Simulation summary

a 4-atom Ta cluster on monolayer 1T-HfS2, lowest form found, unreacted with the surface | rev-vdW-DF2 (remark: the same calculation in r2SCAN+rVV10 missed its lab check; rests on an intact structure that is metastable against reacting with the surface) | per-atom dissociation energy of the supported cluster into isolated adatoms 0.38 eV | E_form per atom (vs. bulk metal) 2.40 eV | cohesive energy per atom of the adsorbed cluster, including its bonding to the surface, vs. free atoms (positive = bound) 5.85 eV | fragmentation energy into adsorbed clusters of 2 and 2 atoms 3.20 eV
gaseous MoF5⁻, triplet, anion of: molybdenum pentafluoride | ωB97M-V//ωB97X-D3(BJ) (remark: the singlet is spin-contaminated, so the true gap is probably about twice this) | E(singlet) − E(triplet) 0.38 eV
Ir(CO)₂* on Al/Ir-terminated IrAl(110) | optB88-vdW//rev-vdW-DF2 (remark: the same calculation in rev-vdW-DF2 missed its lab check) | formation energy ΔEf with respect to solid iridium and gaseous CH₄, H₂O and H₂ 2.37 eV
the gas-phase reaction GaCl2(OtBu) → GaCl(OtBu) + Cl | a collision-limit estimate on ωB97M-V//PBE0-D3(BJ) (remark: not checked against measurements) | log10(k∞,max/s⁻¹) at 200 °C -27.9 | log10(k∞,max/s⁻¹) at 300 °C -20.1 | log10(k∞,max/s⁻¹) at 400 °C -14.6
gaseous CuH(dmap), name: (1-dimethylamino-2-propoxo)hydridocopper | ωB97X-D3(BJ) | Cu partial atomic charge (Hirshfeld) 0.47 e | Hirshfeld charge q of the H atom bonded only to the central Cu -0.25 e | Hirshfeld charge on the 1-dimethylamino-2-propoxo ligand -0.22 e | unpaired spin population on copper from Hirshfeld analysis 0.72 | Hirshfeld spin density on the terminal H of the central Cu atom 0.07 | Hirshfeld spin population on the 1-dimethylamino-2-propoxo ligand 0.21
ion-pair dissociation of gaseous TiBr into Ti⁺ and Br⁻ by electron impact | ωB97M-V//ωB97X-D3(BJ) (remark: not checked against measurements; unsure, as CCSD(T) disagrees) | thermochemical threshold Eth(0 K) 6.98 eV
the gas-phase dissociation RhCp(CO)(SMe2) → RhCp(SMe2) + CO | PBE0-D3(BJ)//ωB97X-D3(BJ) (remark: not checked against measurements; a ground state's spin is unsure) | bond dissociation energy (BDE) at 0 K 2.46 eV
reaction RuO(tmm)* → RuO* + tmm* on Ru(0001), tmm: trimethylenemethane | harmonic transition-state theory on rev-vdW-DF2 (remark: this method missed its lab check on barriers) | base-10 logarithm of the forward reaction rate constant in s⁻¹ at 200 °C 5.1 | base-10 logarithm of the forward reaction rate constant in s⁻¹ at 300 °C 6.6 | base-10 logarithm of the forward reaction rate constant in s⁻¹ at 400 °C 7.6 | log10 of the reverse reaction rate per site in s⁻¹ at unit coverages and 300 °C 6.8
atomic O adsorbed on W(110) | optB88-vdW//rev-vdW-DF2 (remark: the same calculation in rev-vdW-DF2 missed its lab check) | formation energy relative to H₂O(g) and H₂(g) -1.93 eV
pristine Rh(111), C atom (bonded to 2 F, and to 2 Rh of the surface) of intact adsorbed CF2, surface coverage 1.01 nm⁻² | RPBE ΔSCF on r2SCAN+rVV10 geometries (remark: its lab check passed, but had no case like this) | C 1s binding energy (referenced to the Fermi level, calibrated to one measured line) 286.93 eV
reaction AlCpCl2* → AlCl2* + (Cp)* on Al-terminated Al3Ta(110) | RPBE//rev-vdW-DF2 (remark: this method puts whole depositions too far uphill) | reaction energy relative to isolated adsorbed species, without coadsorbate interactions 0.26 eV
gas-phase abstraction Ir(acac)(cod) + H → Ir(cyclo[CH2CH2CHCHCH2CHCHCH])(acac) + H2, acac: acetylacetonate, cod: 1,5-cyclooctadiene | PW6B95-D3(BJ)//ωB97X-D3(BJ) (remark: the same calculation in ωB97M-V missed its lab check on activation energies) | ΔH‡(298 K) relative to separated reactants on the doublet surface 6.2 kJ mol⁻¹
rutile TiO2 (P42/mnm), F on O's site, charge 0, spin 1/2, about Cs symmetry, nucleus: O with 3 Ti at 1.90 to 2.04 Å, 2.04 Å from the atom with the most spin | DD-PBE0 on HSE06 geometries | isotropic part of the ¹⁷O hyperfine tensor 2.94 MHz | uniaxial hyperfine constant b of the oxygen-17 nucleus (A∥ = a + 2b) -1.37 MHz | ∫(ρ↑ − ρ↓) dV over the atom's Voronoi cell 0.012 electrons
the reaction MoO2(acac)2(g) + 12/7 Al(CH3)3(g) → Mo(s) + 12/7 Al(acac)(CH3)2(g) + 2/7 Hacac(g) + 3/7 CHCCCH(g) + 2 H2O(g), Hacac: acetylacetone (enol), acac: acetylacetonate | optB88-vdW//rev-vdW-DF2 (remark: this method missed its lab check, putting depositions too far uphill) | ΔE_elec of reaction -0.14 eV | ΔG_rxn (200 °C, each gas at 1 bar) -1.15 eV | ΔG_rxn (300 °C, each gas at 1 bar) -1.36 eV | ΔG_rxn (400 °C, each gas at 1 bar) -1.57 eV
amorphous In-Ga-Zn-O (In:Ga:Zn = 1:1:2), Ga atom (bonded to 4 O at 1.80 to 1.91 Å), defect-free, melt-quenched sample 4 | LAK on r2SCAN geometries (remark: such values missed their lab check; a learned potential made the glass) | ⁷¹Ga quadrupolar coupling constant C_Q 18.6 MHz
the aqueous conversion of [YF3(H2O)4] (capped octahedral, singlet) to [YF3(H2O)3] (octahedral, singlet), balanced by liquid water | LC-ωPBE-D3(BJ)/SMD//B3LYP-D4 with no outer waters (remark: not checked against measurements) | ΔG° at 25 °C -8.8 kJ mol⁻¹
MgO (Fm-3m), P on O's site, charge +2, spin 1/2, about C2 symmetry, nucleus: O with 6 Mg at 2.07 to 2.14 Å, 3.24 Å from the atom with the most spin, mean of 2 alike | DD-PBE0 on HSE06 geometries (remark: this charge is never the stable one) | isotropic part of the ¹⁷O hyperfine tensor -4.52 MHz | uniaxial hyperfine constant b of the oxygen-17 nucleus (A∥ = a + 2b) -2.43 MHz | ¹⁷O CQ 0.51 MHz | ∫(ρ↑ − ρ↓) dV over the atom's Voronoi cell 0.013 electrons
P-4m2 Si₃Ge with 2.5×10²⁰ Sb atoms/cm³ occupying 2.08% of the Ge positions, non-SOC calculation, ordered alloy host at its undoped r2SCAN lattice constants, periodic neutral impurity array | TASK on r2SCAN geometries (remark: the same calculation in HSE06 missed its lab check) | c-axis optical effective mass of the undoped host at the same electron density in the rigid-band approximation 0.321 m_e | optical effective mass for E ⊥ c (pure host, rigid bands, equal electron count) 0.557 m_e
an N vacancy near the interface of pseudomorphic Al0.25Ga0.75N on GaN(0001), 4.2 Å into the GaN from interface 1, the Ga face, (0001), of GaN against Al0.25Ga0.75N, at a site bonded to 4 Ga | DFT (r2SCAN) (remark: one site in one model; one charge is only metastable; the same calculation in HSE06 missed its lab check) | thermodynamic charge transition level ε(+3/+2) referenced to the GaN valence band maximum -0.06 eV | thermodynamic charge transition level ε(+3/+1) referenced to the GaN valence band maximum -0.08 eV | thermodynamic charge transition level ε(+2/+1) referenced to the GaN valence band maximum -0.10 eV | thermodynamic charge transition level ε(+1/0) referenced to the GaN valence band maximum 2.44 eV | thermodynamic charge transition level ε(0/-1) referenced to the GaN valence band maximum 2.59 eV
ordered Hf₀.₅Zr₀.₅O₂ (Pc, No. 7), pair made of hydrogen in an interstitial position and a gallium-on-hafnium substitution (Hᵢ–Ga(Hf)), polar o-phase, Hf/Zr on alternating (001) planes, q = -2, defect point group C1 | DFT (r2SCAN) (remark: the structure may be metastable in r2SCAN) | length of the defect's H-Zr bond 1.956 Å | total spin magnetic moment 0 Bohr magnetons
Si₂₈B₂₄N₅₄C₈H₁₀ model of amorphous SiBCN with 8 at.% hydrogen, one HF molecule, at one supercell's bottleneck, with a closest H–C contact of 1.97 Å and its centre 2.46 Å from the nearest atom of the empty host | transition-state theory on r2SCAN+rVV10 (remark: not checked against measurements; the glass is a bond-switching model; for the intact gas, which may also react with the glass; the gas reacts beyond the saddle; uncertain by an order of magnitude or more; a real film may be far more permeable) | decimal logarithm of the permeability P (mol m⁻¹ s⁻¹ Pa⁻¹) of that simulation cell in the dilute-gas limit at 200 °C -13.8 | decimal logarithm of the permeability P (mol m⁻¹ s⁻¹ Pa⁻¹) of that simulation cell in the dilute-gas limit at 400 °C -14.1
indium(III) phosphide, erbium incorporated on the indium sublattice, uncharged defects, concentration 1×10^20 cm^-3 | HSE06 (partly with r2SCAN force constants) + T-matrix and Boltzmann transport (remark: the same calculation in r2SCAN missed its lab check) | average inverse relaxation time for phonon-defect scattering at 0.5 THz (force-constant change ΔK only) 0.083 ns⁻¹ | average inverse relaxation time for phonon-defect scattering at 1 THz (force-constant change ΔK only) 1.9 ns⁻¹ | average inverse relaxation time for phonon-defect scattering at 1.5 THz (force-constant change ΔK only) 22 ns⁻¹ | average inverse relaxation time for phonon-defect scattering at 2 THz (force-constant change ΔK only) 40 ns⁻¹ | average inverse relaxation time for phonon-defect scattering at 3 THz (force-constant change ΔK only) 12 ns⁻¹
PH3 adsorbed on bare Cu(100), coverage 0.99 per nm², intact | RPBE (remark: the same calculation in r2SCAN+rVV10 missed its lab check) | energy of adsorption, negative when adsorption is favorable -0.40 eV
a (001) superlattice of perovskite SrTiO3 and BaZrO3, 2 and 2 cation planes in turn, stress-free, space group Pc, pseudocubic axes a ≤ b | DFT (PBEsol) (remark: the same calculation in PBEsol on the r2SCAN+rVV10 structure missed its lab check) | clamped-ion permittivity ε∞,a 5.05 | ε^∞_bb 5.05 | cc component of the high-frequency dielectric tensor ε∞ 5.31
product complex of the gas-phase ligand exchange Cu(acac)2 + SiH2Cl2 → CuH(acac) + SiHCl2OC(CH3)(CHC(CH3)(O)), doublet; acac: acetylacetonate | ωB97X-D3(BJ) | ΔS with respect to the free reactants at 298 K and 1 bar -181.5 J/(mol K) | r_Cu–Si (extra reactant–reactant bond) 2.39 Å | MBO of the extra Cu–Si bond between the two reactants 0.54 | r_Cu–H (extra reactant–reactant bond) 1.68 Å | MBO of the extra Cu–H bond between the two reactants 0.40 | Hirshfeld charge of the first reactant fragment 0.38 e
H-terminated Si(001)-(2×1) except at the reaction site, reaction Ge2H6(g) → Ge2H5* + H* (dissociative adsorption) at the two atoms of one dimer (bare Si and bare Si), lateral cell area of 2.36 nm² | transition-state theory on HSE06-D3(BJ)//r2SCAN+rVV10 with a ωB97M-V cluster correction (remark: r2SCAN+rVV10 missed its lab check on barriers) | log10 k_ads→TS (k in s⁻¹) at 800 °C 10.8 | log10 k_ads→TS (k in s⁻¹) at 1000 °C 11.0
the 180° domain wall on (010) in polar orthorhombic (Pca21) ZrO2, with the tetragonal pattern reversed and the polar layers in register, which is locally Pbca, at -3% biaxial strain across the polar axis | DFT (PBEsol) (remark: not checked against measurements) | polarization difference across the wall, with oxygen crossing the cation plane 127.7 μC/cm²
Mo(NH₂)Br₃* → Mo(NH)Br₃* + H* on the Mo/N-terminated β-Mo₂N(001) surface | r2SCAN+rVV10//rev-vdW-DF2 (remark: this method puts whole depositions too far uphill; may include the slab's own magnetism; the program warned about an electronic state) | reaction energy relative to isolated adsorbed species, without coadsorbate interactions 0.36 eV
aqueous conversion of [B(C2H4NO2)(OH)2] (tetrahedral, singlet, ligand bound by 1 amine N and 1 carboxyl O) to [B(C2H5NO2)(OH)3] (tetrahedral, singlet, ligand bound by 1 carboxyl O, protonated at amine N), balanced by liquid water; ligand, in any protonation state: glycinate | ωB97M-V/SMD//B3LYP-D4 with no outer waters (remark: not checked against measurements) | ΔG° at 25 °C 24.0 kJ mol⁻¹
gaseous Si(O)MeF⁺, doublet, cation of: fluoro(methyl)oxosilicon | ωB97X-D3(BJ) | Si partial atomic charge (Hirshfeld) 0.90 e | O partial atomic charge (Hirshfeld) -0.04 e | Hirshfeld charge of the methyl ligand 0.22 e | F partial atomic charge (Hirshfeld) -0.09 e | unpaired spin population on silicon from Hirshfeld analysis 0.06 | unpaired spin population on oxygen from Hirshfeld analysis 0.91
SiH2N(C(CH3)(NCH3))(CH3) adsorbed on Si-terminated MnP-type RhSi(011) (axes b < a < c) | RPBE//rev-vdW-DF2 (remark: the same calculation in rev-vdW-DF2 missed its lab check) | formation energy relative to CH₄(g), NH₃(g), SiH₄(g) and H₂(g) 3.85 eV
alpha-quartz silica, pair made of hydrogen in an interstitial position and fluorine in an interstitial position (Hᵢ–Fᵢ), total magnetic moment 1 μB for q = +1 and 0 μB for q = 0, metastable configuration at q = +1 | DD-r2SCAN (remark: from an extrapolated curve; such values missed their lab check) | reorganisation energy λ for q = +1, starting at the q = 0 equilibrium geometry 1.59 eV | Huang-Rhys parameter for charge state +1, from the relaxed geometry of charge state 0 43